Simulation summary

When the gas-phase reaction TeH(NiPr2) → TeH2 + iPrN=CMe2 is calculated with ωB97M(2)//PBE0-D3(BJ) (remark: not checked against measurements), the reaction enthalpy at 298 K is 14.3 kJ/mol.
We ran r2SCAN-D4//ωB97X-D3(BJ) on the gas-phase abstraction Pt(acac)2 + H → Pt(CH3C(O)CHC(CH2)O)(acac) + H2 (acac: acetylacetonate) (remark: the same calculation in ωB97M-V missed its lab check on transition metals' reaction enthalpies) and found that its reaction enthalpy at 298 K is -60.1 kJ/mol.
When the gas-phase reaction NbBr5 + H2O → NbBr4(OH) + HBr is calculated with CCSD(T)//PBE0-D3(BJ) (remark: not checked against measurements), the reaction enthalpy at 298 K is 6.6 kJ/mol.
We ran CCSD(T)//ωB97X-D3(BJ) on gas-phase ligand exchange between ScBr3 and SiH2Cl2 to form ScBr2Cl and SiH2BrCl (remark: not checked against measurements) and found that its reaction enthalpy at 298 K is 7.1 kJ/mol.
When the gas-phase reaction SiF2I2 → SiF2I + I is calculated with rev-vdW-DF2//PBE0-D3(BJ), the reaction enthalpy at 298 K is 288.5 kJ/mol.
We ran CCSD(T)//PBE0-D3(BJ) on the gas-phase reaction ZrCp2Cl2 + H2O → ZrCpCl2(OH) + CpH (remark: not checked against measurements) and found that its reaction enthalpy at 298 K is 34.1 kJ/mol.
We ran ωB97M-V//ωB97X-D3(BJ) on the gas-phase silylation reaction SiHCl3 + Si2H6 → SiH3SiCl3 + SiH4 (remark: not checked against measurements) and found that its reaction enthalpy at 298 K is -3.2 kJ/mol, its Gibbs energy of reaction at 100 °C and 1 bar is 1.0 kJ/mol, its Gibbs energy of reaction at 200 °C and 1 bar is 2.6 kJ/mol, its Gibbs energy of reaction at 300 °C and 1 bar is 4.3 kJ/mol and its Gibbs energy of reaction at 400 °C and 1 bar is 6.1 kJ/mol.
We ran ωB97M-V//PBE0-D3(BJ) on the gas-phase reaction SiH2(NEt2)2 + HF → SiH2F(NEt2) + HNEt2 (remark: not checked against measurements) and found that its reaction enthalpy at 298 K is -87.8 kJ/mol, its Gibbs energy of reaction at 298 K and 1 bar is -100 kJ/mol, its Gibbs energy of reaction at 500 K and 1 bar is -109 kJ/mol and its Gibbs energy of reaction at 700 K and 1 bar is -118 kJ/mol.
When the gas-phase insertion Ti(CH3)Cl3 + SiH2 → Ti(SiH2CH3)Cl3 is calculated with CCSD(T)//ωB97X-D3(BJ) (remark: the same calculation in ωB97M-V missed its lab check on transition metals' reaction enthalpies), the reaction enthalpy at 298 K is -224.5 kJ/mol.
When the gas-phase protolysis Pt(acac)2 + HCOOH → Pt(HCOO)(acac) + Hacac (Hacac: acetylacetone (enol), acac: acetylacetonate) is calculated with ωB97M-V//ωB97X-D3(BJ) (remark: this method missed its lab check on transition metals' reaction enthalpies), the reaction enthalpy at 298 K is 56.1 kJ/mol, the Gibbs energy of reaction at 100 °C and 1 bar is 47.6 kJ/mol, the Gibbs energy of reaction at 200 °C and 1 bar is 44.9 kJ/mol, the Gibbs energy of reaction at 300 °C and 1 bar is 42.0 kJ/mol and the Gibbs energy of reaction at 400 °C and 1 bar is 39.1 kJ/mol.
We ran CCSD(T)//PBE0-D3(BJ) on the gas-phase reaction Ca(OEt)2 → CaH(OEt) + MeCHO (remark: not checked against measurements) and found that its reaction enthalpy at 298 K is 227.2 kJ/mol.
When WO2Cl2 + Si2H6 → W(SiH3O)2Cl2 (addition, gas phase) is calculated with PW6B95-D3(BJ)//ωB97X-D3(BJ) (remark: not checked against measurements; strong spin-orbit coupling is left out), the reaction enthalpy at 298 K is -73.8 kJ/mol.
When the gas-phase reaction Al(CH3)ClF → Al(CH3)F + Cl is calculated with r2SCAN+rVV10//PBE0-D3(BJ) (remark: not checked against measurements), the reaction enthalpy at 298 K is 493.2 kJ/mol.
When the gas-phase silylation reaction AlH(CH3)2 + SiH4 → AlH(SiH3)(CH3) + CH4 is calculated with PW6B95-D3(BJ)//ωB97X-D3(BJ) (remark: not checked against measurements), the reaction enthalpy at 298 K is -6.3 kJ/mol.
When the gas-phase reaction Ir(acac)(cod) → Ir(CH3)(cod) + CH3C(O)CHCO (acac: acetylacetonate, cod: 1,5-cyclooctadiene) is calculated with ωB97M(2)//PBE0-D3(BJ) (remark: not checked against measurements), the reaction enthalpy at 298 K is 325.3 kJ/mol.
We ran PW6B95-D3(BJ)//ωB97X-D3(BJ) on the gas-phase abstraction AlF3 + SiCl3 → AlF2 + SiCl3F and found that its reaction enthalpy at 298 K is 2.4 kJ/mol.
We ran ωB97M-V//PBE0-D3(BJ) on the gas-phase reaction AlH(CH3)Cl → Al(CH3)Cl + H (remark: not checked against measurements) and found that its reaction enthalpy at 298 K is 357.7 kJ/mol.
We ran RPBE//PBE0-D3(BJ) on the gas-phase reaction CF3CHCHC(CF3)O → CF3CHCHCO + CF3 (remark: not checked against measurements) and found that its reaction enthalpy at 298 K is 256.0 kJ/mol.
When the gas-phase reaction MoO2(Me-amd)2 + H2 → MoO2H(Me-amd) + HMe-amd (Me-amd: N,N'-dimethylacetamidinato) is calculated with ωB97M(2)//PBE0-D3(BJ) (remark: not checked against measurements), the reaction enthalpy at 298 K is 80.9 kJ/mol.
When the gas-phase reaction Mg(hfac)2 + H2O → Mg(OH)(hfac) + Hhfac (hfac: hexafluoroacetylacetonato) is calculated with r2SCAN-D4//PBE0-D3(BJ) (remark: not checked against measurements), the reaction enthalpy at 298 K is 160.2 kJ/mol.
When the gas-phase reaction CH3NCNCH3 → CH3NC + CH3N is calculated with PBE0-D3(BJ) (remark: not checked against measurements), the reaction enthalpy at 298 K is 340.6 kJ/mol and the reaction entropy at 298 K and 1 bar is 147 J/(mol K).
When the gas-phase conversion of TiCl4 to Ti(OOH)Cl3 via protonolysis by H2O2 with release of HCl is calculated with r2SCAN-D4//ωB97X-D3(BJ) (remark: the same calculation in ωB97M-V missed its lab check on transition metals' reaction enthalpies), the reaction enthalpy at 298 K is -16.3 kJ/mol.
We ran PBE0-D3(BJ)//ωB97X-D3(BJ) on the gas-phase reaction SiCl3(CH2CH2CH3) + Si(OOH)(OSiH3)3 → Si(OSiH3)3(OOSiCl2(CH2CH2CH3)) + HCl (second reactant: a molecular model of a hydroperoxide; surface modeled: silica) (remark: not checked against measurements) and found that its reaction enthalpy at 298 K is -8.4 kJ/mol.
We ran PBE0-D3(BJ) on the gas-phase reaction Ru(EtCp)(dmpd) → Ru(cyclo[C(CH2)CHCHCHCH])(dmpd) + CH3 (dmpd: 2,4-dimethylpentadienyl) (remark: not checked against measurements) and found that its reaction enthalpy at 298 K is 328.1 kJ/mol and its reaction entropy at 298 K and 1 bar is 175 J/(mol K).